DFT results

GFN1-xTB (tight binding) predicts that hexagonal vanadium nitride (P63/mmc) (+1% isotropic strain within the (0001) plane) (remark: without LO-TO splitting) has a top zone-centre optical mode of 449 cm^-1.